Calculated properties

PBE0@PBE run on InSb, (110) film, about 9 Å thick finished: calculated bandgap energy = 1.92 eV
LDA run on GaPO4 (space group C2221), (110) surface, 4.8 Å film finished: electron affinity = 4.25 eV
PBEsol run on MnFeNi2 (space group I-4m2) (remark: not the ground state) finished: N(E) within ~0.2 eV of EF = 1.510 states/eV per atom, average band velocity magnitude at EF = 2.173 10⁵ m/s, spin polarisation in the vicinity of the Fermi level = -2.75 %, maximum site-projected spin moment = 0.967 Bohr magnetons
PBEsol run on orthorhombic MgHgZnTe3(100) slab (space group Imm2), 8.9 Å film finished: surface formation energy = 0.27 J/m^2